With PBEsol+D3(BJ), we obtain for the point defect N_{O} in alpha-silver gallium oxide (R-3m) (substitution level 1/14) (remark: doubtful: the moment doesn't fit the electron count, so bands are partly filled on this k-mesh) a total magnetization of the cell of 0.773 μ_B and a max. atomic spin moment ms of 0.107 μ_B.

With DFT-r2SCAN, we obtain for the point defect Vac_{Al}^0 in AlN (aluminum nitride) (F-43m) (54-atom host supercell) a total magnetization of the cell of 3 μ_B and a max. atomic spin moment ms of 0.480 μ_B.

With HSE03, we obtain for the point defect Vac_{O}^0 (site 1 of 2) in KTaO3 (KTO) (P4/mmm) (biaxial ε∥ = -1% on (001), 30 atoms/cell) (remark: doubtful) a total magnetization of the cell of 0.500 μ_B and a max. atomic spin moment ms of 0.087 μ_B.

With DFT-PBE, we obtain for a neutral N vacancy (site 2 of 4) in α-Si3N4 (P31c) (28-atom cell) a total magnetization of the cell of 1 μ_B and a max. atomic spin moment ms of 0.105 μ_B.

With B3LYP, we obtain for the point defect In_{Sn} (next to 1 Ge and 3 Si) in Sn2Ge5Si (P3m1) (In doping level: 25%) (remark: doubtful: the smearing may have much effect on the result) a total magnetization of the cell of 0.129 μ_B and a max. atomic spin moment ms of 0.038 μ_B.

With rev-vdW-DF2, we obtain for the point defect Cl_{Te} (next to 6 Ge) in ScGe2SbTe5 (P3m1) (Cl doping level: 5%) (remark: doubtful: the moment doesn't fit the electron count, so bands are partly filled on this k-mesh) a total magnetization of the cell of 0.547 μ_B and a max. atomic spin moment ms of 0.025 μ_B.

Calculations on the point defect Li_{Mg} (site 1 of 2) in Mg4ZnO5 (C2/m) (Li doping level: 8.33%) with PBE+D3(BJ) (remark: doubtful: the moment doesn't fit the electron count, so bands are partly filled on this k-mesh) yield a total magnetization of the cell of 0.894 μ_B and a max. atomic spin moment ms of 0.108 μ_B.

With DFT-PBEsol, we obtain for vanadium on the Ge site (next to 2 S and 2 Se) in Ge2SSe3 (C2) (substitution level 1/12) a total magnetization of the cell of 1 μ_B and a max. atomic spin moment ms of 0.825 μ_B.